Relaxed structures from a DFT study of interstitial N at the Si core of the basal 90° Shockley partial in SiC (P63mc)

They can include metastable forms and reference structures, such as a clean host or a free molecule. Learned potentials proposed many of the starting structures, and made any amorphous part.

The host after the guest has left (448 C and 448 Si atoms), relaxed in r2SCAN:
896
Lattice="19.5527 -20.1928 -1.5565 17.7566 20.1928 1.5522 0 0 12.3107" pbc="T T T"
Si 8.966 -2.386 -0.183
C 8.88 -5.502 -0.064
C 17.598 -17.944 -0.007
Si 19.384 -17.331 -0.001
C 19.467 -15.439 -0.007
Si 15.97 -14.753 -0.012
Si 21.252 -14.822 -0.007
C 15.985 -12.872 -0.013
C 21.287 -12.922 -0.009
Si 14.216 -12.251 -0.016
Si 19.518 -12.281 -0.009
Si 24.852 -12.321 -0.015
C 14.206 -10.382 -0.017
C 19.518 -10.392 -0.009
C 24.858 -10.413 -0.01
Si 12.428 -9.778 -0.022
Si 17.741 -9.756 -0.011
Si 23.076 -9.768 -0.008
Si 28.425 -9.772 -0.008
C 12.406 -7.906 -0.023
C 17.713 -7.866 -0.01
C 23.059 -7.861 -0.005
C 28.423 -7.845 0.001
Si 8.876 -7.351 -0.039
Si 14.165 -7.274 -0.014
Si 19.481 -7.242 -0.007
Si 24.839 -7.224 -0.002
Si 30.21 -7.204 0.002
C 14.122 -5.398 -0.009
C 19.425 -5.353 -0.005
C 24.802 -5.318 0.002
C 30.204 -5.28 0.014
Si 10.635 -4.884 -0.02
Si 5.397 -4.814 -0.019
Si 15.867 -4.743 -0.005
Si 21.19 -4.717 -0.004
Si 26.585 -4.663 0.021
Si 31.993 -4.619 0.025
C 10.646 -3.053 -0.007
C 5.478 -2.928 -0.015
C 15.769 -2.853 0.003
C 21.081 -2.822 -0.006
C 31.985 -2.641 0.048
Si 13.984 -2.251 0.005
Si 3.776 -2.239 0.017
Si 19.266 -2.204 -0.001
Si 24.658 -2.163 0.013
C 13.788 -0.363 0.03
C 19.075 -0.318 0.002
C 24.44 -0.279 0.001
C 36 -0.289 0.009
C 26.521 -2.739 0.054
Si 29.959 -2.052 0.123
C 4.048 -0.348 0.077
Si 5.928 0.24 0.127
Si 11.993 0.23 0.074
Si 32.484 0.494 0.102
C 28.764 -0.304 0.867
Si 9.404 0.204 1.206
Si 30.329 0.537 1.336
C 8.062 -3.028 1.364
C 8.972 2.094 1.417
C 20.241 -17.976 1.541
C 22.126 -15.468 1.534
C 16.821 -15.414 1.527
Si 23.924 -14.857 1.527
Si 18.597 -14.798 1.531
C 13.332 -12.859 1.522
C 18.629 -12.904 1.529
C 23.954 -12.947 1.527
Si 16.865 -12.264 1.528
Si 22.179 -12.302 1.53
C 11.548 -10.4 1.516
C 16.86 -10.385 1.527
C 22.184 -10.404 1.531
C 27.533 -10.422 1.53
Si 9.771 -9.803 1.512
Si 15.084 -9.763 1.524
Si 20.403 -9.765 1.531
Si 25.749 -9.776 1.532
C 9.759 -7.939 1.506
C 15.057 -7.882 1.524
C 20.378 -7.867 1.532
C 25.737 -7.862 1.538
Si 11.523 -7.318 1.521
Si 16.818 -7.25 1.529
Si 22.152 -7.241 1.535
Si 27.519 -7.22 1.545
C 6.246 -5.458 1.516
C 11.501 -5.458 1.528
C 16.764 -5.366 1.533
C 22.1 -5.347 1.537
Si 8.019 -4.877 1.457
Si 13.234 -4.781 1.53
Si 18.518 -4.727 1.535
Si 23.872 -4.707 1.541
C 2.872 -2.871 1.547
C 13.162 -2.891 1.543
C 18.408 -2.834 1.537
C 23.766 -2.81 1.54
C 34.834 -2.808 1.545
Si 6.362 -2.36 1.53
Si 11.39 -2.308 1.528
Si 16.608 -2.215 1.543
Si 21.939 -2.197 1.536
C 21.737 -0.311 1.526
Si 19.925 0.32 1.536
Si 25.329 0.373 1.523
C 19.755 2.213 1.538
C 25.049 2.248 1.526
C 30.173 2.398 1.501
Si 5.185 2.792 1.549
Si 10.758 2.756 1.519
Si 16.167 2.821 1.546
Si 21.506 2.85 1.533
Si 26.773 2.898 1.52
Si 31.921 2.994 1.539
C 5.253 4.692 1.54
C 10.693 4.658 1.535
C 16.077 4.713 1.542
C 21.417 4.735 1.534
C 26.712 4.786 1.521
C 31.958 4.854 1.538
Si 7.06 5.301 1.513
Si 12.475 5.316 1.543
Si 17.848 5.353 1.539
Si 23.172 5.379 1.53
Si 28.45 5.465 1.521
C 7.078 7.221 1.532
C 12.446 7.227 1.546
C 17.801 7.25 1.541
C 23.129 7.263 1.532
C 28.434 7.33 1.527
Si 10.655 7.851 1.544
Si 16.015 7.873 1.545
Si 21.35 7.877 1.536
Si 26.659 7.914 1.528
C 16.002 9.77 1.549
C 21.329 9.758 1.539
C 26.643 9.776 1.527
Si 19.557 10.394 1.544
Si 24.866 10.38 1.532
C 24.86 12.248 1.532
C 19.564 12.286 1.549
Si 21.339 12.896 1.544
C 21.377 14.779 1.547
C 27.497 -5.314 1.564
Si 29.309 -4.701 1.59
Si 33.062 -2.125 1.557
C 11.155 -0.419 1.595
C 1.338 -0.314 1.56
C 16.401 -0.33 1.559
C 33.41 -0.247 1.554
Si 3.147 0.301 1.574
Si 14.577 0.287 1.585
Si 35.183 0.356 1.551
C 3.356 2.192 1.556
C 14.393 2.179 1.552
C 10.653 9.769 1.551
Si 14.222 10.411 1.553
C 14.236 12.323 1.561
Si 16.025 12.942 1.557
C 16.069 14.839 1.563
Si 17.869 15.457 1.56
C 17.975 17.354 1.567
Si 16.221 18.011 1.571
C 29.265 -2.839 1.662
Si 27.423 -2.23 1.677
C 6.739 -0.525 1.763
C 27.536 -0.396 1.843
C 8.272 -0.528 2.474
Si 8.799 -2.357 2.907
Si 8.875 -7.338 3.04
C 8.869 -5.478 3.019
Si 10.608 -4.828 3.049
C 24.424 -0.294 3.031
C 30.831 -0.233 2.97
Si 22.582 0.335 3.05
Si 7.945 2.715 2.976
C 7.958 4.637 3.031
C 17.586 -17.955 3.072
Si 19.376 -17.336 3.076
C 19.46 -15.444 3.071
Si 15.959 -14.769 3.065
Si 21.247 -14.824 3.071
C 15.981 -12.885 3.064
C 21.284 -12.923 3.069
Si 14.213 -12.261 3.063
Si 19.514 -12.285 3.069
Si 24.854 -12.324 3.065
C 14.207 -10.39 3.062
C 19.517 -10.395 3.069
C 24.859 -10.415 3.072
Si 12.431 -9.784 3.055
Si 17.74 -9.76 3.068
Si 23.074 -9.773 3.071
Si 28.426 -9.774 3.073
C 12.413 -7.917 3.054
C 17.711 -7.869 3.069
C 23.054 -7.869 3.075
C 28.427 -7.85 3.084
Si 14.167 -7.275 3.061
Si 19.479 -7.244 3.072
Si 24.831 -7.236 3.078
Si 30.219 -7.22 3.095
C 14.125 -5.399 3.064
C 19.422 -5.355 3.075
C 24.785 -5.341 3.085
C 30.237 -5.311 3.113
Si 5.397 -4.82 3.066
Si 15.866 -4.741 3.072
Si 21.186 -4.719 3.076
Si 26.564 -4.699 3.115
Si 32.055 -4.686 3.097
C 5.483 -2.942 3.076
C 10.567 -2.933 3.058
C 15.766 -2.849 3.08
C 21.073 -2.826 3.075
C 32.133 -2.787 3.105
Si 3.772 -2.249 3.086
Si 13.976 -2.244 3.087
Si 19.261 -2.204 3.076
Si 24.634 -2.183 3.087
Si 30.35 -2.105 3.086
C 3.966 -0.352 3.118
C 13.704 -0.362 3.142
C 19.064 -0.318 3.069
C 36.013 -0.293 3.098
Si 0.508 0.325 3.108
Si 17.261 0.311 3.085
Si 32.589 0.379 3.084
C 6.071 2.127 3.072
C 11.669 2.121 3.089
C 17.087 2.204 3.081
C 22.402 2.225 3.064
C 27.591 2.339 3.102
C 32.731 2.283 3.073
Si 2.494 2.83 3.099
Si 13.462 2.783 3.092
Si 18.845 2.838 3.074
Si 24.141 2.87 3.064
Si 34.505 2.889 3.082
Si 29.321 2.999 3.052
C 13.384 4.682 3.083
C 18.754 4.726 3.075
C 24.066 4.755 3.062
C 29.322 4.858 3.057
Si 9.763 5.275 3.07
Si 15.165 5.336 3.083
Si 20.516 5.364 3.07
Si 25.815 5.41 3.056
Si 31.085 5.464 3.074
C 9.76 7.203 3.081
C 15.125 7.24 3.084
C 20.469 7.254 3.073
C 25.783 7.287 3.061
Si 7.977 7.853 3.075
Si 13.335 7.862 3.086
Si 18.688 7.876 3.079
Si 24.005 7.889 3.066
Si 29.314 7.93 3.068
C 13.328 9.771 3.09
C 18.67 9.764 3.083
C 23.985 9.759 3.07
Si 11.547 10.419 3.09
Si 16.894 10.404 3.087
Si 22.211 10.383 3.077
C 11.553 12.345 3.098
C 16.907 12.304 3.092
C 22.21 12.265 3.081
Si 18.689 12.92 3.089
Si 23.983 12.866 3.072
Si 13.344 12.972 3.092
C 18.736 14.811 3.094
C 13.371 14.887 3.095
Si 20.524 15.427 3.089
Si 15.189 15.487 3.1
Si 18.893 17.982 3.103
C 26.456 -2.814 3.159
Si 5.761 0.237 3.152
Si 11.823 0.221 3.19
Si 27.853 0.504 3.457
Si 8.336 0.212 4.297
Si 29.968 0.53 4.427
C 8.048 -3.007 4.498
C 8.799 2.079 4.507
C 20.235 -17.977 4.614
C 22.124 -15.467 4.608
C 16.812 -15.424 4.604
Si 23.923 -14.856 4.602
Si 18.59 -14.804 4.609
C 13.326 -12.876 4.598
C 18.625 -12.908 4.607
C 23.953 -12.947 4.603
Si 16.86 -12.272 4.605
Si 22.178 -12.302 4.608
C 11.549 -10.399 4.59
C 16.858 -10.389 4.605
C 22.184 -10.404 4.611
C 27.534 -10.423 4.608
Si 9.77 -9.805 4.585
Si 15.083 -9.763 4.6
Si 20.404 -9.765 4.609
Si 25.754 -9.771 4.611
C 9.759 -7.942 4.577
C 15.056 -7.881 4.601
C 20.379 -7.866 4.611
C 25.747 -7.852 4.617
Si 11.521 -7.316 4.584
Si 16.817 -7.25 4.606
Si 22.153 -7.238 4.613
Si 27.533 -7.206 4.628
C 6.246 -5.463 4.598
C 11.499 -5.453 4.581
C 16.762 -5.366 4.611
C 22.1 -5.343 4.618
C 27.516 -5.283 4.646
Si 8.01 -4.868 4.556
Si 13.24 -4.792 4.603
Si 18.516 -4.726 4.613
Si 23.873 -4.7 4.623
Si 29.314 -4.618 4.63
C 2.875 -2.866 4.628
C 13.176 -2.912 4.615
C 18.406 -2.833 4.616
C 23.764 -2.8 4.629
C 29.303 -2.633 4.635
Si 11.409 -2.362 4.628
Si 6.365 -2.301 4.613
Si 16.609 -2.214 4.619
Si 21.93 -2.188 4.616
Si 33.1 -2.166 4.629
C 16.415 -0.328 4.624
C 21.703 -0.304 4.582
C 33.37 -0.273 4.632
Si 14.603 0.289 4.642
Si 19.905 0.322 4.602
Si 35.166 0.346 4.633
Si 25.115 0.355 4.618
C 3.371 2.186 4.642
C 14.409 2.182 4.625
C 19.742 2.215 4.609
C 24.987 2.257 4.616
C 30.157 2.382 4.585
Si 10.689 2.683 4.603
Si 5.205 2.777 4.634
Si 16.175 2.825 4.621
Si 21.49 2.852 4.6
Si 31.904 2.948 4.609
Si 26.7 2.957 4.617
C 10.661 4.617 4.615
C 5.26 4.681 4.621
C 16.083 4.714 4.619
C 21.412 4.738 4.604
C 26.681 4.821 4.607
C 31.949 4.822 4.61
Si 7.067 5.287 4.593
Si 12.459 5.295 4.62
Si 17.852 5.354 4.616
Si 23.163 5.393 4.594
Si 28.44 5.45 4.6
C 7.081 7.213 4.611
C 12.439 7.215 4.623
C 17.804 7.25 4.618
C 23.125 7.273 4.601
C 28.432 7.32 4.605
Si 10.654 7.85 4.621
Si 16.017 7.873 4.622
Si 21.347 7.881 4.61
Si 26.656 7.911 4.599
C 10.654 9.768 4.628
C 16.003 9.77 4.625
C 21.327 9.76 4.616
C 26.642 9.773 4.6
Si 14.223 10.412 4.627
Si 19.555 10.394 4.621
Si 24.866 10.381 4.608
C 14.235 12.325 4.63
C 19.562 12.286 4.627
C 24.86 12.252 4.609
Si 16.026 12.939 4.631
Si 21.337 12.895 4.621
C 16.072 14.835 4.634
C 21.375 14.777 4.625
Si 17.872 15.455 4.634
C 17.981 17.353 4.641
Si 16.229 18.005 4.642
Si 27.34 -2.096 4.68
C 6.588 -0.405 4.694
C 1.356 -0.316 4.657
Si 3.176 0.296 4.677
C 11.025 -0.532 4.84
C 26.866 -0.257 4.809
C 9.48 -0.555 5.517
Si 8.966 -2.386 5.972
C 30.658 -0.215 6.037
C 17.585 -17.956 6.144
C 19.461 -15.446 6.147
Si 15.947 -14.782 6.14
Si 21.248 -14.826 6.148
C 15.974 -12.892 6.141
C 21.284 -12.924 6.146
Si 14.21 -12.259 6.134
Si 19.514 -12.286 6.145
Si 24.852 -12.32 6.142
C 14.204 -10.388 6.135
C 19.517 -10.395 6.146
C 24.86 -10.411 6.148
Si 12.427 -9.779 6.131
Si 17.74 -9.759 6.143
Si 23.078 -9.766 6.148
Si 28.429 -9.775 6.149
C 12.406 -7.907 6.131
C 17.712 -7.868 6.145
Si 8.875 -7.352 6.115
Si 14.165 -7.273 6.14
Si 19.479 -7.242 6.149
C 8.88 -5.503 6.091
C 14.122 -5.397 6.146
Si 10.635 -4.884 6.136
Si 5.396 -4.814 6.137
C 10.646 -3.054 6.148
C 5.477 -2.928 6.141
Si 30.356 -2.104 6.141
C 24.231 -0.28 6.121
Si 22.494 0.339 6.136
Si 32.495 0.381 6.133
C 11.697 2.122 6.146
C 22.36 2.235 6.14
C 32.71 2.267 6.149
Si 7.956 2.719 6.095
Si 24.078 2.924 6.128
Si 29.279 2.95 6.133
C 7.962 4.64 6.131
C 24.042 4.794 6.131
C 29.303 4.826 6.139
Si 9.764 5.278 6.149
Si 20.517 5.365 6.149
Si 25.79 5.45 6.133
Si 31.071 5.438 6.147
C 25.772 7.314 6.137
Si 23.997 7.898 6.143
Si 29.314 7.933 6.141
C 23.98 9.766 6.147
Si 19.375 -17.339 6.151
C 23.063 -7.857 6.152
C 28.433 -7.85 6.159
Si 24.845 -7.217 6.155
Si 30.222 -7.212 6.153
C 19.422 -5.352 6.153
C 24.809 -5.308 6.163
C 30.241 -5.293 6.155
Si 15.867 -4.742 6.151
Si 21.184 -4.714 6.155
Si 32.06 -4.685 6.164
Si 26.597 -4.645 6.195
C 15.771 -2.851 6.159
C 21.068 -2.818 6.155
C 32.142 -2.78 6.163
C 26.536 -2.715 6.25
Si 3.774 -2.24 6.174
Si 13.986 -2.25 6.161
Si 19.258 -2.199 6.156
Si 24.622 -2.139 6.18
C 13.791 -0.362 6.186
C 4.046 -0.348 6.237
C 19.064 -0.313 6.156
C 36 -0.298 6.172
Si 11.994 0.23 6.23
Si 0.492 0.325 6.182
Si 17.251 0.312 6.168
C 6.101 2.136 6.19
C 17.083 2.204 6.162
C 27.524 2.356 6.176
Si 2.488 2.831 6.173
Si 13.475 2.795 6.156
Si 18.844 2.838 6.155
Si 34.49 2.878 6.159
C 13.391 4.688 6.159
C 18.756 4.725 6.154
Si 15.17 5.339 6.158
C 9.761 7.205 6.159
C 15.129 7.241 6.161
C 20.471 7.255 6.151
Si 7.978 7.853 6.153
Si 13.338 7.86 6.161
Si 18.689 7.876 6.157
C 13.332 9.767 6.166
C 18.67 9.764 6.161
Si 11.551 10.409 6.17
Si 16.894 10.403 6.165
Si 22.207 10.387 6.154
C 11.564 12.324 6.179
C 16.906 12.303 6.17
C 22.208 12.267 6.159
Si 18.688 12.92 6.167
Si 23.982 12.864 6.151
Si 13.354 12.953 6.177
C 18.736 14.811 6.172
C 13.395 14.854 6.184
Si 20.524 15.429 6.168
Si 15.203 15.473 6.179
C 15.31 17.372 6.183
Si 18.895 17.981 6.185
Si 5.927 0.24 6.285
Si 27.156 0.541 6.469
Si 9.405 0.204 7.361
C 8.062 -3.028 7.519
Si 8.019 -4.877 7.612
Si 29.932 0.4 7.627
Si 25.084 0.53 7.565
C 8.973 2.094 7.573
C 20.232 -17.977 7.695
C 22.124 -15.469 7.688
C 16.816 -15.418 7.679
Si 23.923 -14.857 7.681
Si 18.593 -14.801 7.683
C 13.332 -12.858 7.672
C 18.627 -12.905 7.683
C 23.954 -12.947 7.682
Si 16.863 -12.267 7.678
Si 22.179 -12.3 7.684
C 11.548 -10.395 7.669
C 16.859 -10.386 7.678
C 22.186 -10.401 7.686
C 27.535 -10.42 7.686
Si 9.769 -9.802 7.668
Si 15.083 -9.762 7.675
Si 20.404 -9.763 7.684
Si 25.755 -9.768 7.687
C 9.758 -7.938 7.661
C 15.057 -7.882 7.677
C 20.381 -7.864 7.687
C 25.751 -7.847 7.693
Si 11.522 -7.319 7.676
Si 16.817 -7.249 7.683
Si 22.156 -7.234 7.69
Si 27.537 -7.205 7.698
C 6.245 -5.457 7.672
C 11.501 -5.458 7.683
C 16.763 -5.365 7.689
C 22.103 -5.34 7.693
C 27.54 -5.287 7.709
Si 13.234 -4.781 7.685
Si 18.517 -4.724 7.692
Si 23.874 -4.691 7.697
Si 29.364 -4.662 7.706
C 2.867 -2.87 7.706
C 13.162 -2.891 7.699
C 18.407 -2.83 7.697
C 23.755 -2.797 7.7
C 29.432 -2.765 7.71
Si 6.362 -2.36 7.685
Si 11.39 -2.308 7.683
Si 16.608 -2.213 7.702
Si 21.927 -2.182 7.695
Si 33.085 -2.163 7.711
Si 27.635 -2.115 7.734
C 1.328 -0.315 7.724
C 16.405 -0.327 7.72
C 21.695 -0.299 7.695
C 28.18 -0.267 7.737
C 33.334 -0.269 7.687
Si 3.142 0.3 7.734
Si 14.579 0.287 7.743
Si 19.904 0.325 7.701
Si 35.143 0.346 7.699
C 3.354 2.191 7.713
C 14.395 2.18 7.709
C 19.741 2.217 7.696
C 30.098 2.297 7.667
C 24.916 2.387 7.679
Si 5.184 2.791 7.705
Si 10.759 2.756 7.674
Si 16.169 2.822 7.703
Si 21.488 2.858 7.689
Si 31.87 2.91 7.684
Si 26.652 3.034 7.679
C 5.252 4.691 7.696
C 10.694 4.658 7.691
C 16.08 4.712 7.699
C 21.412 4.742 7.69
C 31.93 4.795 7.687
C 26.667 4.878 7.676
Si 7.059 5.301 7.669
Si 12.477 5.316 7.698
Si 17.852 5.353 7.696
Si 23.161 5.397 7.686
Si 28.431 5.483 7.664
C 7.078 7.221 7.688
C 12.448 7.227 7.701
C 17.805 7.249 7.697
C 23.126 7.277 7.687
C 28.428 7.343 7.674
Si 10.656 7.849 7.7
Si 16.018 7.872 7.701
Si 21.347 7.882 7.691
Si 26.652 7.923 7.678
C 10.656 9.765 7.707
C 16.005 9.768 7.705
C 21.326 9.761 7.694
C 26.64 9.782 7.68
Si 14.225 10.406 7.708
Si 19.554 10.396 7.7
Si 24.862 10.382 7.687
C 24.857 12.25 7.687
C 14.239 12.315 7.716
C 19.56 12.288 7.706
Si 16.027 12.936 7.713
Si 21.337 12.898 7.7
C 16.075 14.832 7.719
C 21.374 14.78 7.704
Si 17.873 15.453 7.715
C 17.983 17.35 7.722
Si 16.233 18.001 7.725
C 11.156 -0.419 7.751
C 6.739 -0.525 7.919
C 8.272 -0.528 8.629
Si 8.8 -2.358 9.062
C 30.786 -0.26 9.144
Si 7.945 2.715 9.131
C 17.582 -17.944 9.226
Si 19.374 -17.333 9.229
C 19.461 -15.441 9.224
Si 15.972 -14.751 9.217
Si 21.248 -14.822 9.224
C 15.988 -12.871 9.219
C 21.285 -12.921 9.222
Si 14.218 -12.252 9.212
Si 19.516 -12.281 9.221
Si 24.854 -12.321 9.218
C 14.208 -10.384 9.214
C 19.518 -10.392 9.222
C 24.861 -10.411 9.224
Si 12.43 -9.783 9.21
Si 17.74 -9.757 9.219
Si 23.078 -9.766 9.225
Si 28.427 -9.77 9.227
C 12.412 -7.916 9.21
C 17.712 -7.867 9.222
C 23.064 -7.856 9.228
C 28.43 -7.844 9.238
Si 8.875 -7.338 9.196
Si 14.167 -7.274 9.215
Si 19.481 -7.241 9.225
Si 24.845 -7.216 9.23
Si 30.218 -7.207 9.246
C 8.869 -5.478 9.174
C 14.125 -5.399 9.219
C 19.424 -5.352 9.23
C 24.812 -5.308 9.231
Si 5.397 -4.82 9.223
Si 10.609 -4.828 9.204
Si 15.866 -4.741 9.228
Si 21.188 -4.713 9.232
Si 26.598 -4.644 9.227
C 5.483 -2.942 9.232
C 10.567 -2.934 9.213
C 15.766 -2.848 9.237
C 21.075 -2.819 9.237
C 26.538 -2.718 9.206
Si 3.77 -2.249 9.243
Si 13.976 -2.244 9.243
Si 19.264 -2.201 9.238
Si 24.664 -2.132 9.199
C 19.073 -0.315 9.244
C 24.405 -0.245 9.167
Si 22.575 0.35 9.209
Si 32.534 0.384 9.237
C 6.07 2.127 9.228
C 11.67 2.121 9.245
C 17.089 2.205 9.242
C 22.377 2.238 9.231
C 32.724 2.274 9.22
C 27.513 2.451 9.195
Si 13.463 2.783 9.248
Si 18.847 2.839 9.237
Si 24.093 2.926 9.237
Si 34.497 2.884 9.23
Si 29.285 3.036 9.178
C 7.958 4.637 9.186
C 13.386 4.682 9.239
C 18.757 4.726 9.236
C 24.049 4.796 9.237
C 29.306 4.89 9.192
Si 9.763 5.275 9.225
Si 15.166 5.336 9.239
Si 20.519 5.366 9.233
Si 25.795 5.456 9.225
Si 31.079 5.463 9.219
C 9.76 7.204 9.237
C 15.126 7.24 9.24
C 20.472 7.256 9.233
C 25.776 7.319 9.223
Si 7.978 7.854 9.231
Si 13.336 7.863 9.243
Si 18.689 7.876 9.236
Si 23.998 7.899 9.228
Si 29.314 7.937 9.217
C 13.33 9.772 9.248
C 18.669 9.765 9.239
C 23.979 9.767 9.228
Si 11.548 10.418 9.247
Si 16.894 10.404 9.245
Si 22.207 10.387 9.233
C 22.208 12.268 9.237
Si 18.687 12.921 9.248
Si 23.981 12.867 9.227
Si 20.522 15.428 9.247
C 30.237 -5.288 9.262
Si 32.058 -4.681 9.255
C 32.141 -2.785 9.267
Si 30.371 -2.113 9.259
C 3.965 -0.352 9.274
C 13.704 -0.362 9.298
C 35.963 -0.289 9.261
Si 5.761 0.237 9.307
Si 11.824 0.221 9.346
Si 0.484 0.326 9.266
Si 17.265 0.312 9.25
Si 27.827 0.632 9.3
Si 2.489 2.828 9.254
C 11.556 12.343 9.256
C 16.905 12.305 9.253
Si 13.351 12.959 9.256
C 18.733 14.812 9.255
C 13.388 14.861 9.265
Si 15.198 15.477 9.26
C 15.298 17.376 9.264
Si 18.886 17.982 9.265
Si 8.336 0.212 10.452
Si 29.885 0.698 10.45
C 11.549 -10.397 10.749
Si 9.771 -9.803 10.744
C 9.759 -7.94 10.734
Si 11.521 -7.316 10.74
C 11.499 -5.452 10.736
Si 8.011 -4.868 10.711
C 8.048 -3.007 10.653
C 26.93 -0.24 10.682
Si 25.193 0.389 10.735
C 8.799 2.079 10.662
C 30.187 2.507 10.695
Si 31.935 2.993 10.75
Si 7.066 5.288 10.748
Si 28.445 5.478 10.748
C 20.235 -17.973 10.768
Si 16.761 -17.279 10.765
C 22.124 -15.465 10.763
C 16.83 -15.396 10.761
Si 23.923 -14.855 10.756
Si 18.603 -14.79 10.764
C 13.337 -12.851 10.752
C 18.633 -12.898 10.762
C 23.954 -12.946 10.757
Si 16.868 -12.26 10.759
Si 22.179 -12.3 10.761
C 16.861 -10.381 10.759
C 22.185 -10.401 10.763
C 27.533 -10.421 10.762
Si 15.084 -9.76 10.755
Si 20.405 -9.762 10.762
Si 25.753 -9.769 10.764
C 15.056 -7.879 10.757
C 20.382 -7.862 10.764
C 25.745 -7.849 10.769
Si 16.817 -7.249 10.761
Si 22.158 -7.233 10.766
Si 27.527 -7.199 10.774
C 6.247 -5.464 10.754
C 16.763 -5.366 10.766
C 22.111 -5.336 10.768
C 27.507 -5.272 10.781
Si 13.24 -4.792 10.759
Si 18.518 -4.726 10.768
Si 23.886 -4.687 10.768
Si 29.298 -4.616 10.785
C 2.872 -2.865 10.784
C 13.176 -2.913 10.77
C 18.407 -2.834 10.773
C 23.8 -2.782 10.761
C 34.813 -2.795 10.804
C 29.248 -2.633 10.772
Si 11.408 -2.362 10.783
Si 6.366 -2.301 10.768
Si 16.609 -2.215 10.776
Si 21.956 -2.186 10.768
Si 27.346 -2.087 10.777
Si 33.028 -2.119 10.823
C 6.589 -0.405 10.848
C 1.349 -0.315 10.807
C 16.415 -0.329 10.784
C 21.763 -0.3 10.77
C 33.273 -0.23 10.833
Si 3.172 0.297 10.829
Si 14.603 0.289 10.799
Si 19.934 0.323 10.777
Si 35.12 0.362 10.808
C 3.369 2.186 10.795
C 14.41 2.182 10.782
C 19.752 2.214 10.778
C 25.004 2.278 10.757
Si 10.689 2.683 10.758
Si 5.204 2.778 10.788
Si 16.176 2.825 10.779
Si 21.5 2.851 10.775
Si 26.703 3.002 10.753
C 10.66 4.618 10.77
C 5.259 4.682 10.775
C 16.083 4.714 10.776
C 21.416 4.738 10.773
C 26.685 4.853 10.761
C 31.965 4.856 10.759
Si 12.458 5.296 10.775
Si 17.852 5.355 10.774
Si 23.166 5.394 10.776
C 7.08 7.214 10.765
C 12.438 7.216 10.778
C 17.804 7.251 10.775
C 23.127 7.274 10.771
C 28.434 7.34 10.758
Si 10.654 7.852 10.777
Si 16.017 7.874 10.778
Si 21.348 7.881 10.772
Si 26.656 7.919 10.763
C 10.654 9.77 10.784
C 16.002 9.771 10.783
C 21.327 9.761 10.773
C 26.641 9.779 10.761
Si 14.223 10.415 10.789
Si 19.555 10.395 10.778
Si 24.865 10.383 10.765
C 14.233 12.329 10.8
C 19.562 12.286 10.784
C 24.86 12.254 10.764
Si 16.024 12.943 10.795
Si 21.337 12.896 10.778
C 16.065 14.841 10.804
C 21.375 14.778 10.782
Si 17.866 15.459 10.796
C 17.967 17.359 10.807
Si 16.207 18.008 10.814
C 11.024 -0.532 10.995
C 9.48 -0.555 11.672
Si 28.082 0.582 11.837
C 27.63 2.349 12.241
Si 0.492 0.329 12.331
Si 17.256 0.311 12.324
Si 22.604 0.339 12.319
C 6.101 2.136 12.344
C 11.696 2.122 12.301
C 17.086 2.203 12.32
C 22.406 2.227 12.311
C 32.746 2.355 12.31
Si 7.956 2.719 12.25
Si 2.489 2.833 12.328
Si 13.474 2.795 12.311
Si 18.847 2.836 12.315
Si 24.144 2.875 12.305
Si 29.353 3.04 12.267
C 7.962 4.64 12.285
C 13.389 4.689 12.314
C 18.755 4.725 12.312
C 24.068 4.759 12.308
C 29.33 4.885 12.288
Si 9.763 5.279 12.304
Si 15.168 5.34 12.313
Si 20.517 5.363 12.309
Si 25.813 5.426 12.309
Si 31.097 5.476 12.3
C 9.76 7.206 12.314
C 15.126 7.242 12.316
C 20.469 7.254 12.31
C 25.781 7.298 12.305
Si 7.977 7.854 12.308
Si 13.335 7.862 12.317
Si 18.688 7.876 12.314
Si 24.004 7.893 12.307
Si 29.317 7.935 12.3
C 13.329 9.77 12.323
C 18.669 9.765 12.317
C 23.984 9.762 12.305
Si 11.548 10.417 12.325
Si 16.894 10.404 12.322
Si 22.21 10.384 12.311
C 11.557 12.339 12.337
C 16.906 12.305 12.329
C 22.21 12.266 12.314
Si 18.689 12.921 12.324
Si 23.984 12.864 12.307
Si 13.344 12.974 12.345
C 18.735 14.813 12.329
Si 20.523 15.43 12.325
Si 15.182 15.494 12.347
Si 18.891 17.984 12.343
C 13.369 14.891 12.364
